DFT results

Q: What does r2SCAN+U give for a (11-20) slab of As1 Cr1 O6 Th1 (space group P-31c)?
A: The surface formation energy is 1.42 J m-2.

Task: estimate the r2SCAN+rVV10 result for As1 S1 Sc1 Se2 (space group P6<sub>3</sub>/m).
Answer: total magnetic moment per atom 0.00 μB per atom

Task: estimate the r2SCAN result for a (010) slab of Cu1 O1 Zr3 (space group Cmcm).
Answer: vacuum work function 3.63 eV

Q: What does r2SCAN, quasi-harmonic to first order give for Al1 O3 Rh1 (space group P6<sub>3</sub>/mmc)?
A: The Grüneisen γ (300 K, r²SCAN) is 1.18, the α<sub>V</sub> B<sub>T</sub> (300 K, r²SCAN) is 3.28 MPa/K, the r2SCAN a-axis CTE at 300 K is 2.5 10⁻⁶/K, the α<sub>b</sub> (300 K, r2SCAN) is 2.5 10⁻⁶/K and the thermal expansion coefficient along the c axis at 300 K calculated with r2SCAN is 8.9 10⁻⁶/K.